Simulation summary

amorphous SiO2 with 4.1 OH per nm², reaction O-H* + GaCl3 → O-GaCl2* + HCl at a full inhibitor layer of (dimethylamino)trimethylsilane (bound by SiMe3(NMe2) + H* → SiC3H9* + C2H7N; 2.8 per nm²), less one molecule per cell,, 1.45 nm² cell, gas at 10 Pa by transition-state theory on rev-vdW-DF2//r2SCAN+rVV10 (remark: not checked against measurements; one patch of a glass that a learned potential made; the slab has a lower form; with estimated vibrations) -> Arrhenius activation energy of the reaction from the adsorbed state (250 °C) 0.84 eV, log10 of the rate constant of the reaction from the adsorbed state in s⁻¹ (250 °C) 5.0, log10 of the reverse rate constant in s⁻¹ (250 °C) 9.4, Arrhenius activation energy of desorption of the gaseous product (250 °C) 0.34 eV, log10 of the rate constant of desorption of the gaseous product in s⁻¹ (250 °C) 12.2, log10 of the reaction probability per collision (250 °C) -4.3
bare Ru(0001) surface, reaction CoCp2 → C10H9Co* + H* (by C-H scission; CoCp2 = bis(cyclopentadienyl)cobalt) at a full inhibitor layer of aniline (bound by aniline → C6H6N* + ½ H2; 1.9 per nm²), 1.57 nm² cell, gas at 10 Pa by transition-state theory on optB88-vdW//r2SCAN+rVV10 (remark: not checked against measurements; with estimated vibrations) -> Arrhenius activation energy of the reaction from the adsorbed state (250 °C) 0.23 eV, log10 of the rate constant of the reaction from the adsorbed state in s⁻¹ (250 °C) 9.6, log10 of the reverse rate constant in s⁻¹ (250 °C) 6.5, log10 of the reaction probability per collision (250 °C) 0.0
amorphous HfO2 with 6.7 OH per nm², reaction Hf(NMe2)4 → HfC8H24N4(H)* (in which the surface's O-H bond parts, with what it took from the surface in brackets; Hf(NMe2)4 = tetrakis(dimethylamido)hafnium) at a full inhibitor layer of isopropanol (bound by iPrOH + OH* → C3H7O* + H2O; 5.0 per nm²), less one molecule per cell,, 1.19 nm² cell, gas at 10 Pa by transition-state theory on r2SCAN+rVV10 (remark: not checked against measurements; one patch of a glass that a learned potential made; with estimated vibrations) -> Arrhenius activation energy of the reaction from the adsorbed state (250 °C) 0.96 eV, log10 of the prefactor of the reaction from the adsorbed state in s⁻¹ (250 °C) 9.9, log10 of the rate constant of the reaction from the adsorbed state in s⁻¹ (250 °C) 0.6, log10 of the forward rate per site in s⁻¹, ignoring the reverse reaction (250 °C) -10.9
clean TiN (100) facet, reaction [C4H9S]* + Ru(cymene)(chd) → [C4H9S]Ru(cymene)* + chd (Ru(cymene)(chd) = (1,3-cyclohexadiene)(p-cymene)ruthenium) at a full inhibitor layer of butanethiol (bound by BuSH → C4H9S* + ½ H2; 5.6 per nm²), 1.78 nm² cell, gas at 10 Pa by transition-state theory on rev-vdW-DF2//r2SCAN+rVV10 (remark: not checked against measurements; from a constrained structure, not a true saddle; its electronic state is in doubt; the reference layer relaxed to a lower form; with estimated vibrations) -> Arrhenius activation energy of the reaction from the adsorbed state (250 °C) 6.89 eV, log10 of the rate constant of the reaction from the adsorbed state in s⁻¹ (250 °C) -53.8, log10 of the reaction probability per collision (250 °C) -69.2
bare W(110), reaction Hf(OiPr)4 → C12H27HfO4* + H* (by C-H scission; Hf(OiPr)4 = tetraisopropoxohafnium) at a full inhibitor layer of butanethiol (bound by BuSH → C4H9S* + ½ H2; 6.1 per nm²), 1.48 nm² cell, gas at 10 Pa by transition-state theory on rev-vdW-DF2//r2SCAN+rVV10 (remark: not checked against measurements; from a constrained structure, not a true saddle; the inhibitors move aside, over an unknown barrier; with estimated vibrations) -> Arrhenius activation energy of the reaction from the adsorbed state (250 °C) 4.66 eV, log10 of the rate constant of the reaction from the adsorbed state in s⁻¹ (250 °C) -35.2, log10 of the reaction probability per collision (250 °C) -50.0
bare Cu(111) surface, reaction HfCp(OMe)3 → Hf(C5H5)(OMe)2* + OMe* (HfCp(OMe)3 = (cyclopentadienyl)trimethoxohafnium) at a full inhibitor layer of acetic acid (bound by AcOH → C2H3O2* + ½ H2; 6.7 per nm²), 1.48 nm² cell, gas at 10 Pa by transition-state theory on optB88-vdW//r2SCAN+rVV10 (remark: not checked against measurements; an unconfirmed saddle; the inhibitors move aside, over an unknown barrier; with estimated vibrations) -> Arrhenius activation energy of the reaction from the adsorbed state (250 °C) 2.10 eV, log10 of the rate constant of the reaction from the adsorbed state in s⁻¹ (250 °C) -9.7, log10 of the reverse rate constant in s⁻¹ (250 °C) -2.4, log10 of the reaction probability per collision (250 °C) -23.2